Simulation summary

Within r2SCAN+rVV10, CuCsS in Cmcm is found to have a crystal density of 4.13 g/cm³, an E<sub>compound</sub> − E<sub>competing</sub> phases of 46 meV per atom and an atomization energy per atom of 3.51 eV atom⁻¹.

Mn<sub>3</sub>MgSc<sub>2</sub>P<sub>3</sub> in Amm2 was studied in r²SCAN, where its crystal density equals 4.45 g/cm³, its E<sub>compound</sub> − E<sub>competing</sub> phases equals 63 meV per atom, its atomization energy per atom equals 4.20 eV atom⁻¹ and its N(E<sub>F</sub>) equals 0.22 per eV per atom.

Within r²SCAN, cadmium metagermanate (CdGeO<sub>3</sub>) in I-4 is found to have a crystal density of 4.93 g/cm³, an E<sub>compound</sub> − E<sub>competing</sub> phases of 97 meV per atom and an atomization energy per atom of 4.24 eV atom⁻¹. In the lab, CdGeO3 (diopside type, C2/c) shows a density of 5.7 g/cm³ (direct density measurement).

BaLi<sub>2</sub>Se<sub>2</sub> in I4/mmm was studied in r²SCAN, where its crystal density equals 4.44 g/cm³, its E<sub>compound</sub> − E<sub>competing</sub> phases equals 31 meV per atom and its atomization energy per atom equals 3.83 eV atom⁻¹.